Calculated properties

Task: estimate the DFT-r2SCAN result for Sc migration by the vacancy mechanism in HfB2 (P6/mmm) (on Hf's site, paired with a vacancy of Hf).
Answer: Bader charge on Sc at the saddle point 1.45 e, μ(Sc) at the transition state 0 μB, V_rel (saddle point) 3.2 Å³, shortest Sc-B interatomic distance at the saddle point 2.43 Å and shortest Sc-Hf interatomic distance at the saddle point 2.66 Å

Task: estimate the DFT-r2SCAN result for Sc on Al's site in Ti2AlC (P63/mmc).
Answer: net Bader charge of scandium 0.84 e, local magnetic moment on Sc 0.25 μB, defect relaxation volume 5.5 Å³, shortest scandium-titanium distance 2.93 Å and shortest scandium-aluminum distance 3.07 Å

Q: What does DFT-r2SCAN give for Sc on Ti's site next to Sc on Ti's site in tetragonal SrTiO3 (I4/mcm) (charge 0, atom: Sc with 6 O at 1.98 to 2.55 Å, part of the defect)?
A: The ground-state Bader charge of Sc is 2.02 e.

Task: estimate the DFT-r2SCAN result for a Sc_W center in WSi2 (tungsten silicide) (I4/mmm).
Answer: net Bader charge of scandium 1.31 e, local magnetic moment on Sc 0 μB, defect relaxation volume 6.2 Å³, shortest scandium-silicon distance 2.62 Å and shortest scandium-tungsten distance 3.21 Å

Task: estimate the DFT-r2SCAN result for Sc migration by the vacancy mechanism in W (Pm-3n) (on W's site, paired with a vacancy of W).
Answer: Bader charge on Sc in the most stable configuration 1.51 e, magnetic moment of Sc in the lowest-energy state 0 μB, relaxation volume Ω_rel of the lowest-energy state -3.3 Å³ and shortest Sc-W distance in the lowest-energy state 2.75 Å

Task: estimate the DFT-r2SCAN result for the Va_O-H_i associate in cubic scandium(III) oxide (Ia-3) (charge -1) (remark: leaves out electrons in basins with no nucleus).
Answer: atoms-in-molecules (AIM) charge of one scandium atom 3.0 Å from the defect's center 1.65 e, atoms-in-molecules (AIM) charge of one oxygen atom 3.0 Å from the defect's center -1.40 e, average Bader charge of 2 Sc atoms 3.1 Å from the defect center 2.07 e, average Bader charge of 2 O atoms 3.6 Å from the defect center -1.39 e, atoms-in-molecules (AIM) charge of one scandium atom 4.6 Å from the defect's center 2.07 e and atoms-in-molecules (AIM) charge of one scandium atom 4.8 Å from the defect's center 2.07 e

Task: estimate the r²SCAN+rVV10 result for single Sc atom on a pristine 2D InSe sheet, one monolayer thick and freestanding (where it lands).
Answer: QB(Sc) 1.58 e, Hirshfeld atomic spin moment, Sc 0.33 μB, total spin moment M_tot 1 μB, r_min(Sc–Se) 2.58 Å and r_min(Sc–In) 2.79 Å

Task: estimate the DFT-r2SCAN result for the Ge_Al-Sc_Al associate in 2H-aluminium nitride (charge -1, atom: Sc with 4 N at 1.99 to 2.14 Å, part of the defect).
Answer: ground-state Bader charge of Sc 1.83 e